LDA predicts that tetragonal LaPt$_{2}$GeSb (P4/nmm, tetragonal) has an electronic density of states near the Fermi level (within about 0.2 eV) of 0.391 states/eV per atom. HSE06+D3(BJ) gives monoclinic C$_{6}$H$_{10}$Se$_{6}$ (C2, monoclinic) (under an applied pressure of 6 GPa) a calculated lowest direct bandgap of 1.672 eV and a hole effective mass (harmonic mean over directions) of 1.157 m_e. SevenNet-l3i5 (machine-learned potential) predicts that monoclinic Y$_{4}$CoRhPd (P2/m, monoclinic) has a Hill-averaged shear modulus G$_{H}$ of 17.25 GPa, a VRH-averaged elastic modulus E of 47.78 GPa, a ν$_{H}$ of 0.385, a longitudinal acoustic velocity (polycrystalline average) of 3.808 km/s, a transverse elastic wave velocity in the polycrystal of 1.647 km/s and a Debye characteristic temperature from elastic data of 194.0 K. HSE gives stannite Cu$_{2}$CdSiTe$_{4}$ (I$\bar{4}$2m, tetragonal) ((110)-plane biaxial strain: -1.2%) an out-of-plane strain ε$_{⊥}$ for the (110) orientation of 0.822 %. r2SCAN+rVV10 gives cubic PtSe$_{2}$ (platinum diselenide) (Pa$\bar{3}$, cubic) (remark: doubtful: two programs disagree under rev-vdW-DF2) an energy relative to the P21/c phase of 99.32 meV per atom. HSE predicts that monoclinic MgTiSi$_{2}$O$_{7}$ (C2, monoclinic) has a calculated VBM–CBM gap of 5.03 eV. GGA-PBEsol predicts that cubic cesium lead chloride (Pm$\bar{3}$m, cubic) has a ν$_{H}$ of 0.324, a longitudinal acoustic velocity (polycrystalline average) of 3.046 km/s, a transverse elastic wave velocity in the polycrystal of 1.554 km/s and a Debye characteristic temperature from elastic data of 158.1 K. When it is measured, the Poisson's ratio is 0.373 (cubic perovskite, 323 K, Hill average of single-crystal constants, pulse ultrasonic elastic constants), the longitudinal speed of sound is 2.594 km/s (cubic perovskite, 323 K, isotropic Hill average from single-crystal constants, pulse ultrasonic elastic constants), the transverse speed of sound is 1.166 km/s (cubic perovskite, 323 K, isotropic Hill average from single-crystal constants, pulse ultrasonic elastic constants) and the Debye temperature is 119 K (cubic perovskite, 323 K, from elastic constants, from Hill average velocities, pulse ultrasonic elastic constants). r²SCAN predicts that BaHfAs2O8 (P-3m1) has a hole effective mass (harmonic mean over directions) of 1.977 m_e, a Hill-averaged shear modulus G$_{H}$ of 39.53 GPa, a VRH-averaged elastic modulus E of 99.16 GPa, an elastic stiffness coefficient c$_{11}$ of 158.9 GPa and an elastic stiffness coefficient c$_{12}$ of 78.90 GPa. evGW0@r2SCAN gives LiN3 (R-3m) (+2.25% shear strain between [0001] and [1-100]) (remark: doubtful: the step to a band edge, which was taken from another method's bands, may not hold here) a calculated lowest direct bandgap of 8.005 eV. HSE gives HfZr2VN4 (Cm) (-1.5% uniaxial strain along [100]) a magnetic moment of 0.00 μB per atom. r2SCAN+D3(BJ) gives orthorhombic SiCP$_{2}$ (Pmn2$_{1}$, orthorhombic) (remark: doubtful: the result may have an error that comes from the set-up or the analysis) a mean distance between the P site and its first-shell neighbors of 2.004 angstrom. WC gives Co7Sn (Fm-3m) (remark: doubtful: it includes the strain energy of another functional's geometry) a ΔH$_{f}$ of 0.13 eV atom⁻¹. r²SCAN gives orthorhombic TlInCdGeTe$_{4}$ (I222, orthorhombic) (remark: doubtful) a CBM effective mass of 0.35 m_e. OFR2 predicts that orthorhombic AuPd$_{3}$ (Cmmm, orthorhombic) (under an applied pressure of 1.5 GPa) has an electronic density of states near the Fermi level (within about 0.2 eV) of 1.453 states/eV per atom and an average Fermi velocity of 2.766 10⁵ m/s. GGA-PBEsol gives MgPd5Al4 (P4/mmm) (-2% biaxial strain in the (100) plane) (remark: doubtful) a strain energy of 4.908 meV per atom. r²SCAN predicts that cubic MnTaMoIr (F$\bar{4}$3m, cubic) (remark: doubtful) has a ρ of 14.22 g cm⁻³, a mean nearest-neighbour (NN) spacing of 2.709 angstrom, a unit-cell edge length a of 6.255 angstrom and a mean Mn-site bond distance (CN = 8) of 2.709 angstrom.